| compound | space group | functional | remark | alloy formation enthalpy from the Fm-3m parent compounds ScN and ScP [meV/atom] |
|---|---|---|---|---|
| Sc4P3N | No. 221 | WC | doubtful: it includes the strain energy of another functional's geometry | 268.6 |